First-principles data

| Crystal | Space group | System | Theory | Remark | Result |
|---|---|---|---|---|---|
| Ga2Al2N3Sb | #35 | - | r²SCAN | - | ρ_calc 5.100 g/cm^3; nearest-neighbor distance averaged over all atoms 2.050 Å; a-axis length 6.751 Å; b-axis length 7.052 Å; c-axis lattice parameter 4.885 Å; average distance from the Sb site to its 4 nearest neighbors 2.432 Å |
| CsBeP | P4/nmm | - | PET-OMat-S+D3(BJ) (machine-learned potential) | - | volume per atom 23.3 Å³/atom |
| NbMo3 | #131 | - | HSE06 | - | volume per atom 16.2 Å³/atom |
| CaAg2In | #123 | - | r²SCAN | - | N(E) within ~0.2 eV of EF 0.459 states/eV per atom; isotropically averaged Drude plasma energy 7.059 eV; ab-plane unscreened plasma frequency 6.462 eV; Drude plasma energy ħω_p along the c axis 8.122 eV; directionally averaged resistivity–mean free path product 10.13 10⁻¹⁶ Ω m²; ρλ perpendicular to the c-axis 11.40 10⁻¹⁶ Ω m² |
| MnPtBr6 | R-3 | - | r2SCAN+rVV10 | - | maximum atom-resolved spin moment 4.480 μ_B |
| TiSi4TaC6 | #156 | - | WC | doubtful: it includes the strain energy of another functional's geometry | formation energy per atom -0.10 eV per atom |
| Sn2OFBr | #67 | +5.4% shear strain between [010] and [001] | r2SCAN+D3(BJ)-ATM | - | static dielectric constant ε0 39.9 |
| AcScTeO6 | #149 | +2% uniaxial strain along [0001] | PBEsol | - | energy relative to the unstrained structure 1.781 meV/atom; stress along the uniaxial loading direction (positive for tension) 2.179 GPa |
| BaSrHf2O6 | #146 | at 5 GPa | r²SCAN | - | min. optical phonon freq. at Γ (imag. as negative) 113.0 cm⁻¹; relative permittivity εr (electronic contribution, averaged over directions) 3.784; long-wavelength refractive index n∞ averaged over polarisation directions 1.945; optical anisotropy Δn (ne − no) -0.077 |
| CdHgMg4S6 | P3m1 | - | PBEsol | - | hole effective mass (harmonic mean over directions) 0.435 m_e; polycrystalline shear modulus in the Voigt-Reuss-Hill approximation 17.08 GPa; Young's modulus (Voigt–Reuss–Hill average) 46.68 GPa; stiffness matrix element C11 83.54 GPa; stiffness matrix element C12 50.52 GPa |
| hafnium ditelluride | #186 | +2% biaxial strain in the (0001) plane, other dimensions held | r2SCAN+rVV10 | without LO-TO splitting | ω_max(Γ) 181 cm⁻¹ |
| RuGa2 | #70 | at 3 GPa | HSE06 | - | min. optical phonon freq. at Γ (imag. as negative) 81.00 cm⁻¹ |